Simulation summary

Q: What does binary-encounter-Bethe (BEB) theory on Hartree-Fock orbitals with an ωB97M-V threshold give for gaseous MoCl2Br (name: bromodichloromolybdenum) (remark: not checked against measurements; Hartree-Fock's electronic state may differ from DFT's)?
A: The electron-impact ionisation rate coefficient for Maxwellian electrons at kT = 2 eV is 2.7e-16 m³/s, the electron-impact ionisation rate coefficient for Maxwellian electrons at kT = 3 eV is 2.5e-15 m³/s, the electron-impact ionisation rate coefficient for Maxwellian electrons at kT = 5 eV is 1.8e-14 m³/s and the electron-impact ionisation rate coefficient for Maxwellian electrons at kT = 10 eV is 9.8e-14 m³/s.

Q: What does binary-encounter-Bethe (BEB) theory on Hartree-Fock orbitals with an ωB97M-V threshold give for gaseous ReCl4 (name: rhenium tetrachloride) (remark: not checked against measurements; Hartree-Fock's electronic state may differ from DFT's)?
A: The electron-impact ionisation rate coefficient for Maxwellian electrons at kT = 2 eV is 2.5e-16 m³/s, the electron-impact ionisation rate coefficient for Maxwellian electrons at kT = 3 eV is 2.4e-15 m³/s, the electron-impact ionisation rate coefficient for Maxwellian electrons at kT = 5 eV is 1.8e-14 m³/s and the electron-impact ionisation rate coefficient for Maxwellian electrons at kT = 10 eV is 1e-13 m³/s.

Q: What does binary-encounter-Bethe (BEB) theory on Hartree-Fock orbitals with an ωB97M-V threshold give for gaseous SiH2Me (name: dihydrido(methyl)silicon) (remark: not checked against measurements)?
A: The electron-impact ionisation rate coefficient for Maxwellian electrons at kT = 2 eV is 3.9e-16 m³/s, the electron-impact ionisation rate coefficient for Maxwellian electrons at kT = 3 eV is 2.4e-15 m³/s, the electron-impact ionisation rate coefficient for Maxwellian electrons at kT = 5 eV is 1.3e-14 m³/s and the electron-impact ionisation rate coefficient for Maxwellian electrons at kT = 10 eV is 5.8e-14 m³/s.

Q: What does binary-encounter-Bethe (BEB) theory on Hartree-Fock orbitals with an ωB97M-V threshold give for gaseous SiH(NSi2H6) (name: (disilylamido)hydridosilicon) (remark: not checked against measurements)?
A: The electron-impact ionisation rate coefficient for Maxwellian electrons at kT = 2 eV is 5.2e-16 m³/s, the electron-impact ionisation rate coefficient for Maxwellian electrons at kT = 3 eV is 3.7e-15 m³/s, the electron-impact ionisation rate coefficient for Maxwellian electrons at kT = 5 eV is 2.2e-14 m³/s and the electron-impact ionisation rate coefficient for Maxwellian electrons at kT = 10 eV is 1.1e-13 m³/s.

Task: estimate the binary-encounter-Bethe (BEB) theory on Hartree-Fock orbitals with an ωB97M-V threshold result for gaseous Ir(C5Me5)(CO) (name: carbonyl(pentamethylcyclopentadienyl)iridium) (remark: not checked against measurements; Hartree-Fock's electronic state may differ from DFT's; a ground state's spin is unsure).
Answer: electron-impact ionisation rate coefficient for Maxwellian electrons at kT = 2 eV 1.7e-15 m³/s, electron-impact ionisation rate coefficient for Maxwellian electrons at kT = 3 eV 8.9e-15 m³/s, electron-impact ionisation rate coefficient for Maxwellian electrons at kT = 5 eV 4.6e-14 m³/s and electron-impact ionisation rate coefficient for Maxwellian electrons at kT = 10 eV 2.2e-13 m³/s

Task: estimate the binary-encounter-Bethe (BEB) theory on Hartree-Fock orbitals with an ωB97M-V threshold result for gaseous CoI(CO)3 (name: tricarbonyliodocobalt) (remark: not checked against measurements; its ionization threshold is unsure; Hartree-Fock's electronic state may differ from DFT's; a ground state's spin is unsure).
Answer: electron-impact ionisation rate coefficient for Maxwellian electrons at kT = 2 eV 7.2e-16 m³/s, electron-impact ionisation rate coefficient for Maxwellian electrons at kT = 3 eV 4.6e-15 m³/s, electron-impact ionisation rate coefficient for Maxwellian electrons at kT = 5 eV 2.4e-14 m³/s and electron-impact ionisation rate coefficient for Maxwellian electrons at kT = 10 eV 1.1e-13 m³/s

Task: estimate the binary-encounter-Bethe (BEB) theory on Hartree-Fock orbitals with an ωB97M-V threshold result for gaseous InHI (name: hydridoiodoindium) (remark: not checked against measurements).
Answer: electron-impact ionisation rate coefficient for Maxwellian electrons at kT = 2 eV 7.5e-16 m³/s, electron-impact ionisation rate coefficient for Maxwellian electrons at kT = 3 eV 4.7e-15 m³/s, electron-impact ionisation rate coefficient for Maxwellian electrons at kT = 5 eV 2.4e-14 m³/s and electron-impact ionisation rate coefficient for Maxwellian electrons at kT = 10 eV 9.5e-14 m³/s

Q: What does binary-encounter-Bethe (BEB) theory on Hartree-Fock orbitals with an ωB97M-V threshold give for gaseous InH2(tBu) (name: (tert-butyl)dihydridoindium) (remark: not checked against measurements)?
A: The electron-impact ionisation rate coefficient for Maxwellian electrons at kT = 2 eV is 4.9e-16 m³/s, the electron-impact ionisation rate coefficient for Maxwellian electrons at kT = 3 eV is 3.5e-15 m³/s, the electron-impact ionisation rate coefficient for Maxwellian electrons at kT = 5 eV is 2.1e-14 m³/s and the electron-impact ionisation rate coefficient for Maxwellian electrons at kT = 10 eV is 1.1e-13 m³/s.

Q: What does binary-encounter-Bethe (BEB) theory on Hartree-Fock orbitals with an ωB97M-V threshold give for gaseous SnMe3(CH2SiMe3) (name: trimethyl(trimethylsilylmethyl)tin) (remark: not checked against measurements)?
A: The electron-impact ionisation rate coefficient for Maxwellian electrons at kT = 2 eV is 6.1e-16 m³/s, the electron-impact ionisation rate coefficient for Maxwellian electrons at kT = 3 eV is 5.2e-15 m³/s, the electron-impact ionisation rate coefficient for Maxwellian electrons at kT = 5 eV is 3.5e-14 m³/s and the electron-impact ionisation rate coefficient for Maxwellian electrons at kT = 10 eV is 1.9e-13 m³/s.

Q: What does binary-encounter-Bethe (BEB) theory on Hartree-Fock orbitals with an ωB97M-V threshold give for gaseous MoO2Cl(OH) (name: chloro(hydroxo)dioxomolybdenum) (remark: not checked against measurements; Hartree-Fock's electronic state may differ from DFT's)?
A: The electron-impact ionisation rate coefficient for Maxwellian electrons at kT = 2 eV is 9.9e-17 m³/s, the electron-impact ionisation rate coefficient for Maxwellian electrons at kT = 3 eV is 1.1e-15 m³/s, the electron-impact ionisation rate coefficient for Maxwellian electrons at kT = 5 eV is 9.3e-15 m³/s and the electron-impact ionisation rate coefficient for Maxwellian electrons at kT = 10 eV is 5.9e-14 m³/s.

Q: What does binary-encounter-Bethe (BEB) theory on Hartree-Fock orbitals with an ωB97M-V threshold give for gaseous CF3CH2CF3 (name: 1,1,1,3,3,3-hexafluoropropane) (remark: not checked against measurements; its ionization threshold is unsure)?
A: The electron-impact ionisation rate coefficient for Maxwellian electrons at kT = 2 eV is 1.2e-17 m³/s, the electron-impact ionisation rate coefficient for Maxwellian electrons at kT = 3 eV is 2.4e-16 m³/s, the electron-impact ionisation rate coefficient for Maxwellian electrons at kT = 5 eV is 3.4e-15 m³/s and the electron-impact ionisation rate coefficient for Maxwellian electrons at kT = 10 eV is 3.3e-14 m³/s.

Q: What does binary-encounter-Bethe (BEB) theory on Hartree-Fock orbitals with an ωB97M-V threshold give for gaseous BiF (name: bismuth monofluoride) (remark: not checked against measurements)?
A: The electron-impact ionisation rate coefficient for Maxwellian electrons at kT = 2 eV is 5.4e-16 m³/s, the electron-impact ionisation rate coefficient for Maxwellian electrons at kT = 3 eV is 2.9e-15 m³/s, the electron-impact ionisation rate coefficient for Maxwellian electrons at kT = 5 eV is 1.3e-14 m³/s and the electron-impact ionisation rate coefficient for Maxwellian electrons at kT = 10 eV is 5.1e-14 m³/s.

Task: estimate the binary-encounter-Bethe (BEB) theory on Hartree-Fock orbitals with an ωB97M-V threshold result for gaseous Ge(OH)(Me-amd) (name: (N,N'-dimethylacetamidinato)(hydroxo)germanium) (remark: not checked against measurements).
Answer: electron-impact ionisation rate coefficient for Maxwellian electrons at kT = 2 eV 7.4e-16 m³/s, electron-impact ionisation rate coefficient for Maxwellian electrons at kT = 3 eV 4.6e-15 m³/s, electron-impact ionisation rate coefficient for Maxwellian electrons at kT = 5 eV 2.6e-14 m³/s and electron-impact ionisation rate coefficient for Maxwellian electrons at kT = 10 eV 1.3e-13 m³/s

Task: estimate the binary-encounter-Bethe (BEB) theory on Hartree-Fock orbitals with an ωB97M-V threshold result for gaseous ZnMe2(NCMe) (name: (acetonitrile)dimethylzinc) (remark: not checked against measurements).
Answer: electron-impact ionisation rate coefficient for Maxwellian electrons at kT = 2 eV 4.6e-16 m³/s, electron-impact ionisation rate coefficient for Maxwellian electrons at kT = 3 eV 3.3e-15 m³/s, electron-impact ionisation rate coefficient for Maxwellian electrons at kT = 5 eV 2e-14 m³/s and electron-impact ionisation rate coefficient for Maxwellian electrons at kT = 10 eV 1e-13 m³/s

Q: What does binary-encounter-Bethe (BEB) theory on Hartree-Fock orbitals with an ωB97M-V threshold give for gaseous GaBr3 (name: gallium tribromide) (remark: not checked against measurements)?
A: The electron-impact ionisation rate coefficient for Maxwellian electrons at kT = 2 eV is 3.1e-16 m³/s, the electron-impact ionisation rate coefficient for Maxwellian electrons at kT = 3 eV is 2.9e-15 m³/s, the electron-impact ionisation rate coefficient for Maxwellian electrons at kT = 5 eV is 2e-14 m³/s and the electron-impact ionisation rate coefficient for Maxwellian electrons at kT = 10 eV is 1e-13 m³/s.

Task: estimate the binary-encounter-Bethe (BEB) theory on Hartree-Fock orbitals with an ωB97M-V threshold result for gaseous Al(SH) (name: (sulfanyl)aluminium) (remark: not checked against measurements).
Answer: electron-impact ionisation rate coefficient for Maxwellian electrons at kT = 2 eV 6.7e-16 m³/s, electron-impact ionisation rate coefficient for Maxwellian electrons at kT = 3 eV 4.1e-15 m³/s, electron-impact ionisation rate coefficient for Maxwellian electrons at kT = 5 eV 2e-14 m³/s and electron-impact ionisation rate coefficient for Maxwellian electrons at kT = 10 eV 7.9e-14 m³/s

Task: estimate the binary-encounter-Bethe (BEB) theory on Hartree-Fock orbitals with an ωB97M-V threshold result for gaseous SbH2(iPr) (name: dihydrido(isopropyl)antimony) (remark: not checked against measurements).
Answer: electron-impact ionisation rate coefficient for Maxwellian electrons at kT = 2 eV 5.3e-16 m³/s, electron-impact ionisation rate coefficient for Maxwellian electrons at kT = 3 eV 3.7e-15 m³/s, electron-impact ionisation rate coefficient for Maxwellian electrons at kT = 5 eV 2.2e-14 m³/s and electron-impact ionisation rate coefficient for Maxwellian electrons at kT = 10 eV 1e-13 m³/s

Task: estimate the binary-encounter-Bethe (BEB) theory on Hartree-Fock orbitals with an ωB97M-V threshold result for gaseous Ti(SiMe3)Cl3 (name: trichloro(trimethylsilyl)titanium) (remark: not checked against measurements; Hartree-Fock's electronic state may differ from DFT's).
Answer: electron-impact ionisation rate coefficient for Maxwellian electrons at kT = 2 eV 4.2e-16 m³/s, electron-impact ionisation rate coefficient for Maxwellian electrons at kT = 3 eV 3.8e-15 m³/s, electron-impact ionisation rate coefficient for Maxwellian electrons at kT = 5 eV 2.8e-14 m³/s and electron-impact ionisation rate coefficient for Maxwellian electrons at kT = 10 eV 1.6e-13 m³/s

Q: What does binary-encounter-Bethe (BEB) theory on Hartree-Fock orbitals with an ωB97M-V threshold give for gaseous WF5(SH) (name: pentafluoro(sulfanyl)tungsten) (remark: not checked against measurements; Hartree-Fock's electronic state may differ from DFT's)?
A: The electron-impact ionisation rate coefficient for Maxwellian electrons at kT = 2 eV is 8.8e-17 m³/s, the electron-impact ionisation rate coefficient for Maxwellian electrons at kT = 3 eV is 8.8e-16 m³/s, the electron-impact ionisation rate coefficient for Maxwellian electrons at kT = 5 eV is 7.3e-15 m³/s and the electron-impact ionisation rate coefficient for Maxwellian electrons at kT = 10 eV is 5e-14 m³/s.

Task: estimate the binary-encounter-Bethe (BEB) theory on Hartree-Fock orbitals with an ωB97M-V threshold result for gaseous BCl(OEt) (name: chloro(ethoxo)boron) (remark: not checked against measurements).
Answer: electron-impact ionisation rate coefficient for Maxwellian electrons at kT = 2 eV 2.9e-16 m³/s, electron-impact ionisation rate coefficient for Maxwellian electrons at kT = 3 eV 2.1e-15 m³/s, electron-impact ionisation rate coefficient for Maxwellian electrons at kT = 5 eV 1.3e-14 m³/s and electron-impact ionisation rate coefficient for Maxwellian electrons at kT = 10 eV 7.2e-14 m³/s

Q: What does binary-encounter-Bethe (BEB) theory on Hartree-Fock orbitals with an ωB97M-V threshold give for gaseous SeCl (name: selenium monochloride) (remark: not checked against measurements)?
A: The electron-impact ionisation rate coefficient for Maxwellian electrons at kT = 2 eV is 2.5e-16 m³/s, the electron-impact ionisation rate coefficient for Maxwellian electrons at kT = 3 eV is 1.9e-15 m³/s, the electron-impact ionisation rate coefficient for Maxwellian electrons at kT = 5 eV is 1.2e-14 m³/s and the electron-impact ionisation rate coefficient for Maxwellian electrons at kT = 10 eV is 5.6e-14 m³/s.

Q: What does binary-encounter-Bethe (BEB) theory on Hartree-Fock orbitals with an ωB97M-V threshold give for gaseous tBuNHNH2 (name: tert-butylhydrazine) (remark: not checked against measurements)?
A: The electron-impact ionisation rate coefficient for Maxwellian electrons at kT = 2 eV is 3.2e-16 m³/s, the electron-impact ionisation rate coefficient for Maxwellian electrons at kT = 3 eV is 2.6e-15 m³/s, the electron-impact ionisation rate coefficient for Maxwellian electrons at kT = 5 eV is 1.8e-14 m³/s and the electron-impact ionisation rate coefficient for Maxwellian electrons at kT = 10 eV is 9.9e-14 m³/s.

Task: estimate the binary-encounter-Bethe (BEB) theory on Hartree-Fock orbitals with an ωB97M-V threshold result for gaseous CHF3 (name: trifluoromethane) (remark: not checked against measurements; its ionization threshold is unsure).
Answer: electron-impact ionisation rate coefficient for Maxwellian electrons at kT = 2 eV 5.8e-18 m³/s, electron-impact ionisation rate coefficient for Maxwellian electrons at kT = 3 eV 1.1e-16 m³/s, electron-impact ionisation rate coefficient for Maxwellian electrons at kT = 5 eV 1.6e-15 m³/s and electron-impact ionisation rate coefficient for Maxwellian electrons at kT = 10 eV 1.5e-14 m³/s

Q: What does binary-encounter-Bethe (BEB) theory on Hartree-Fock orbitals with an ωB97M-V threshold give for gaseous AlHCl2 (name: dichlorohydridoaluminium) (remark: not checked against measurements)?
A: The electron-impact ionisation rate coefficient for Maxwellian electrons at kT = 2 eV is 1.4e-16 m³/s, the electron-impact ionisation rate coefficient for Maxwellian electrons at kT = 3 eV is 1.5e-15 m³/s, the electron-impact ionisation rate coefficient for Maxwellian electrons at kT = 5 eV is 1.2e-14 m³/s and the electron-impact ionisation rate coefficient for Maxwellian electrons at kT = 10 eV is 6.6e-14 m³/s.

Q: What does binary-encounter-Bethe (BEB) theory on Hartree-Fock orbitals with an ωB97M-V threshold give for gaseous LaHCl2 (name: dichlorohydridolanthanum) (remark: not checked against measurements; Hartree-Fock's electronic state may differ from DFT's)?
A: The electron-impact ionisation rate coefficient for Maxwellian electrons at kT = 2 eV is 4e-16 m³/s, the electron-impact ionisation rate coefficient for Maxwellian electrons at kT = 3 eV is 3.2e-15 m³/s, the electron-impact ionisation rate coefficient for Maxwellian electrons at kT = 5 eV is 2e-14 m³/s and the electron-impact ionisation rate coefficient for Maxwellian electrons at kT = 10 eV is 9.6e-14 m³/s.

Q: What does binary-encounter-Bethe (BEB) theory on Hartree-Fock orbitals with an ωB97M-V threshold give for gaseous MoMeF5 (name: pentafluoro(methyl)molybdenum) (remark: not checked against measurements; Hartree-Fock's electronic state may differ from DFT's)?
A: The electron-impact ionisation rate coefficient for Maxwellian electrons at kT = 2 eV is 3.1e-17 m³/s, the electron-impact ionisation rate coefficient for Maxwellian electrons at kT = 3 eV is 4.3e-16 m³/s, the electron-impact ionisation rate coefficient for Maxwellian electrons at kT = 5 eV is 4.8e-15 m³/s and the electron-impact ionisation rate coefficient for Maxwellian electrons at kT = 10 eV is 4e-14 m³/s.

Q: What does binary-encounter-Bethe (BEB) theory on Hartree-Fock orbitals with an ωB97M-V threshold give for gaseous B(SiH3) (name: (silyl)boron) (remark: not checked against measurements; a structure keeps a stray imaginary mode)?
A: The electron-impact ionisation rate coefficient for Maxwellian electrons at kT = 2 eV is 4.6e-16 m³/s, the electron-impact ionisation rate coefficient for Maxwellian electrons at kT = 3 eV is 2.8e-15 m³/s, the electron-impact ionisation rate coefficient for Maxwellian electrons at kT = 5 eV is 1.4e-14 m³/s and the electron-impact ionisation rate coefficient for Maxwellian electrons at kT = 10 eV is 6.1e-14 m³/s.

Q: What does binary-encounter-Bethe (BEB) theory on Hartree-Fock orbitals with an ωB97M-V threshold give for gaseous WO2Br (name: bromodioxotungsten) (remark: not checked against measurements; Hartree-Fock's electronic state may differ from DFT's)?
A: The electron-impact ionisation rate coefficient for Maxwellian electrons at kT = 2 eV is 1.4e-16 m³/s, the electron-impact ionisation rate coefficient for Maxwellian electrons at kT = 3 eV is 1.4e-15 m³/s, the electron-impact ionisation rate coefficient for Maxwellian electrons at kT = 5 eV is 1.1e-14 m³/s and the electron-impact ionisation rate coefficient for Maxwellian electrons at kT = 10 eV is 6.1e-14 m³/s.

Q: What does binary-encounter-Bethe (BEB) theory on Hartree-Fock orbitals with an ωB97M-V threshold give for gaseous AsFBr (name: bromofluoroarsenic) (remark: not checked against measurements)?
A: The electron-impact ionisation rate coefficient for Maxwellian electrons at kT = 2 eV is 2.7e-16 m³/s, the electron-impact ionisation rate coefficient for Maxwellian electrons at kT = 3 eV is 2e-15 m³/s, the electron-impact ionisation rate coefficient for Maxwellian electrons at kT = 5 eV is 1.2e-14 m³/s and the electron-impact ionisation rate coefficient for Maxwellian electrons at kT = 10 eV is 6e-14 m³/s.

Q: What does binary-encounter-Bethe (BEB) theory on Hartree-Fock orbitals with an ωB97M-V threshold give for gaseous Rh(acac)2 (name: bis(acetylacetonato)rhodium) (remark: not checked against measurements; Hartree-Fock's electronic state may differ from DFT's)?
A: The electron-impact ionisation rate coefficient for Maxwellian electrons at kT = 2 eV is 8.4e-16 m³/s, the electron-impact ionisation rate coefficient for Maxwellian electrons at kT = 3 eV is 5.9e-15 m³/s, the electron-impact ionisation rate coefficient for Maxwellian electrons at kT = 5 eV is 3.7e-14 m³/s and the electron-impact ionisation rate coefficient for Maxwellian electrons at kT = 10 eV is 2e-13 m³/s.

Task: estimate the binary-encounter-Bethe (BEB) theory on Hartree-Fock orbitals with an ωB97M-V threshold result for gaseous TaF4(OtBu) (name: (tert-butoxo)tetrafluorotantalum) (remark: not checked against measurements; Hartree-Fock's electronic state may differ from DFT's).
Answer: electron-impact ionisation rate coefficient for Maxwellian electrons at kT = 2 eV 9.9e-17 m³/s, electron-impact ionisation rate coefficient for Maxwellian electrons at kT = 3 eV 1.2e-15 m³/s, electron-impact ionisation rate coefficient for Maxwellian electrons at kT = 5 eV 1.2e-14 m³/s and electron-impact ionisation rate coefficient for Maxwellian electrons at kT = 10 eV 8.4e-14 m³/s

Q: What does binary-encounter-Bethe (BEB) theory on Hartree-Fock orbitals with an ωB97M-V threshold give for gaseous AlCl(NMe3) (name: chloro(trimethylamine)aluminium) (remark: not checked against measurements)?
A: The electron-impact ionisation rate coefficient for Maxwellian electrons at kT = 2 eV is 1.2e-15 m³/s, the electron-impact ionisation rate coefficient for Maxwellian electrons at kT = 3 eV is 6.6e-15 m³/s, the electron-impact ionisation rate coefficient for Maxwellian electrons at kT = 5 eV is 3.1e-14 m³/s and the electron-impact ionisation rate coefficient for Maxwellian electrons at kT = 10 eV is 1.3e-13 m³/s.